DFT results

According to r2SCAN, Sr8AgN4 (R-3m, no. 166) has a density of states within about 0.4 eV of the Fermi level of 0.240 states/eV per atom.
At the vdW-DF-cx level, MnFe3N4 (Pc, no. 7) shows a density of states within about 0.4 eV of the Fermi level of 0.731 states/eV per atom.
At the HSE06 level, MgCdRh8Zn4Si2 (I4/mmm, no. 139) (+3% shear strain between [001] and [100]) shows a density of states within about 0.4 eV of the Fermi level of 0.250 states/eV per atom, an energy relative to the unstrained cell of 3.959 meV/atom and a shear stress of 3.057 GPa.
At the r2SCAN level, HfTiIr4Zn2 (P4/mmm, no. 123) (P4/mmm order with 33% unlike pairs) shows a density of states within about 0.4 eV of the Fermi level of 0.314 states/eV per atom and an energy relative to the P4/mmm order with 100% unlike pairs of 46.09 meV/atom.
At the PBEsol level, NbWCo6 (P-3m1) shows a density of states within about 0.4 eV of the Fermi level of 0.922 states/eV per atom.
At the PBEsol level, Y2Cu4Bi5 (I4/mmm, no. 139) shows a density of states within about 0.4 eV of the Fermi level of 0.340 states/eV per atom, an elastic constant C11 of 115.8 GPa, an elastic constant C12 of 53.21 GPa, an elastic constant C13 of 56.40 GPa, an elastic constant C33 of 90.35 GPa and an elastic constant C44 of -3.19 GPa.
At the r2SCAN level, vanadium monoselenide (VSe) (Pnma, no. 62) shows a density of states within about 0.4 eV of the Fermi level of 0.771 states/eV per atom.
According to r2SCAN, LaFeIrSi2 (C2) has a density of states within about 0.4 eV of the Fermi level of 0.480 states/eV per atom and an energy relative to the I-4m2 order of 0.733 meV/atom.